Simulation summary

According to DFT-r2SCAN, the (010) surface of Hf3WC4 in C2/m (6.4 Å film) has a near-Fermi-level density of states (DOS, window half-width ≈ 0.2 eV) of 0.366 states/eV per atom. At the r2SCAN+D3(BJ)-ATM level, Ba replacing K (Ba_{K}) in Cs2KRhF6 in Fm-3m, no. 225 (1 of 4 replaced) shows a net spin magnetization integrated over the cell of 1 μB and a largest local spin magnetic moment μ_spin of 0.265 μB. At the DFT (LDA) level, Ag replacing Mg (Ag_{Mg}) (site 3 of 4) in Mg4Zn3O7 in R3m, no. 160 (8.33% Ag doping) shows a net spin magnetization integrated over the cell of 1 μB and a largest local spin magnetic moment μ_spin of 0.376 μB. According to DFT-r2SCAN, InSeO3F in P21/m has a volume per atom of 15.0 Å^3/atom. According to PET-OMat-S (machine-learned potential), a neutral Cu monovacancy (V_{Cu}) in HfIrCu4 in F-43m, no. 216 (24-atom cell, chemical potentials of the pure elements) has a formation energy of 1.07 eV. At the DFT-r2SCAN level, a neutral Mg antisite on the Ag site (Mg_{Ag}) (site 4 of 5) in Mg3Ag12Al in P4/mmm, no. 123 (32-atom supercell) shows a near-Fermi-level density of states (DOS, window half-width ≈ 0.4 eV) of 0.304 states/eV per atom. According to DFT-HSE06, NbCo(001) surface in Pnma, no. 62 (film 10.0 angstroms in thickness) (remark: doubtful: it includes the strain energy of another functional's geometry) has a γ_surf of 2.56 J m⁻². At the r2SCAN+rVV10 level, a neutral S monovacancy (V_{S}) in In2CuMnS4 in I-42m, no. 121 (32-atom cell, chemical potentials of the pure elements) shows a formation energy of 1.05 eV. At the HISS level, Hf replacing La (Hf_{La}) (next to 8 Ag and 6 La) in La5Ag3 in P4/mmm, no. 123 (1 of 20 replaced) shows a near-Fermi-level density of states (DOS, window half-width ≈ 0.4 eV) of 0.941 states/eV per atom. According to DFT-HSE06, a neutral Rh monovacancy (V_{Rh}) in YRh3Sn2 in P6mm, no. 183 (36-atom cell, chemical potentials of the pure elements) (remark: doubtful: it includes the strain energy of another functional's geometry) has a formation energy of 1.97 eV. According to r2SCAN+rVV10, SrMg2Cu2Sn2(10-11) surface in R-3m, no. 166 (film 11.5 angstroms in thickness) (remark: doubtful: it includes the strain energy of another functional's geometry) has a γ_surf of 1.33 J m⁻². At the BEEF-vdW level, Ti5VGa6(001) surface in Immm, no. 71 (film 11.7 angstroms in thickness) (remark: doubtful: it includes the strain energy of another functional's geometry) shows a γ_surf of 1.39 J m⁻². At the r2SCAN+rVV10 level, the (010) surface of Rh4NiZn in C2/m (11.8 Å film) shows a work function φ of 4.33 eV. According to EV93, Fr2NiCl6 in Fm-3m (remark: doubtful) has a mean clamped-ion dielectric constant of 3.016 and a direction-averaged n(0) of 1.737. According to DFT-HSE06, La substituting for Sr in SrSb2 in P21/m (1 in 8) has a near-Fermi-level density of states (DOS, window half-width ≈ 0.4 eV) of 0.248 states/eV per atom. According to DFT-r2SCAN, ZrHf2Se3S3 in Cm, no. 8 (remark: doubtful: it includes the strain energy of another functional's geometry) has a formation enthalpy of -1.70 eV atom⁻¹.